Calculated properties

Crystal & Symmetry & Functional & net spin moment [μB per atom] \\
\hline
YZrFe$_4$ & F$\bar{4}$3m, cubic & r2SCAN meta-GGA & 1.16 \\